Simulation summary

The reaction Ru(chd)(CO)3 → C9H7O3Ru* + H* (by C-H scission; Ru(chd)(CO)3 = tricarbonyl(1,3-cyclohexadiene)ruthenium) at a full inhibitor layer of butanal (bound by butanal → C4H7O* + ½ H2; 3.8 per nm²), less one molecule per cell, on Ru(0001) (clean surface) (1.57 nm² of surface per supercell) was studied in optB88-vdW//r²SCAN+rVV10 (remark: not checked against measurements; the inhibitors move aside, over an unknown barrier), where its reaction energy from the separated reactants to the adsorbed products equals -1.44 eV. Within rev-vdW-DF2, the reaction RuCl2(CO)3* + H* → RuCl(CO)3* + HCl* on Al-terminated RuAl(100) (remark: this method puts whole depositions too far uphill) is found to have a reaction energy at infinite separation of the adsorbed species of 1.07 eV. H atom transfer from adsorbed CH2CHCH2 to the Si-terminated CoSi2(111) surface, leaving CH2CHCH* was studied in rev-vdW-DF2 (remark: not checked against measurements), where its reaction energy at infinite separation of the adsorbed species equals -0.05 eV. Within RPBE//r²SCAN+rVV10, the etch step *Co + *I → CoI(g) (the Co is an adatom, and takes I from the terrace) on Co(0001) with 1.2 I per nm² on its terrace (0.84 nm² cell) (remark: not checked against measurements) is found to have a ΔE_rxn (to adsorbed products) of 0.07 eV. Mo(CH3)Cl3* dissociation into MoCl3* and CH3* on Mo(110) was studied in optB88-vdW//rev-vdW-DF2 (remark: this method puts whole depositions too far uphill; a bond is so stretched that an adsorbate may be little more than its pieces), where its reaction energy at infinite separation of the adsorbed species equals 0.23 eV. The etch step (*Ge)2(*GeCl)SiCl → the surface without it + SiCl2(g) (SiCl2 leaving, with its neighbour's Cl) on chlorine-passivated Si0.5Ge0.5(100)-2×1 surface with a single Cl bonded to every dimer atom (at the Si that starts bonded to Cl at 2.04, Ge at 2.38, Ge at 2.39 and Ge at 2.46 Å, whose 2.39 Å bond breaks, whose 2.38 Å bond breaks, whose 2.46 Å bond breaks, 1.22 nm² cell) was studied in HSE06-D3(BJ)//r²SCAN+rVV10 (remark: not checked against measurements; for the first to leave a perfect terrace; one random arrangement of the alloy), where its reaction energy (to the adsorbed products, before desorption) equals 3.52 eV. Within r²SCAN+rVV10//rev-vdW-DF2, the dissociation of adsorbed CH2CNHCH2 into adsorbed CH2CNHCH and H on Rh(111) (remark: not checked against measurements; the slab's lower magnetic state isn't used) is found to have a reaction energy at infinite separation of the adsorbed species of 0.04 eV. I atom transfer from adsorbed SiI3N(CH3)2 to the Si-terminated NbSi2(10-12) surface, leaving SiI2N(CH3)2* was studied in optB88-vdW//rev-vdW-DF2 (remark: not checked against measurements), where its reaction energy at infinite separation of the adsorbed species equals -1.64 eV.